Calculated properties

monoclinic Au5In2 (No. 15), (001) surface plane, 3.8 Å film by AM05 => average DOS within approximately ±0.2 eV of the Fermi level 0.248 states/eV per atom
orthorhombic CaAg2GeS4 (No. 23), (100) surface plane, 13.5 Å film by BEEF-vdW => conduction band minimum below the vacuum level 4.78 eV
monoclinic scandium monogermanide (No. 11) by PBEsol => K0 98 GPa
tetragonal MgTiPdIn (No. 99), neutral Mg monovacancy, 32-atom cell by HSE06 => average DOS within approximately ±0.4 eV of the Fermi level 0.500 states/eV per atom
tetragonal SrPd2ZnGa (No. 119), neutral native Ga interstitial, 25-atom cell, from the pure elements by MACE-MPA-0 (machine-learned potential) => formation enthalpy 0.54 eV
monoclinic ordered Al1.5Ga0.5Se3 (No. 8) by PET-MAD-S 1.6 (machine-learned potential) => aggregate shear-wave velocity VS 2.212 km/s, elastic Debye temperature θD 240.8 K
MgInAlTe4 (I-4) by HSE06 => computed largest energy gap near the Fermi level 2.198 eV, computed HOMO-LUMO gap 2.198 eV
monoclinic PtPd6Au2 (No. 12), (100) surface plane, 8.3 Å film by SCAN+rVV10 (remark: doubtful: it includes the strain energy of another functional's geometry) => surface formation energy 1.96 J/m^2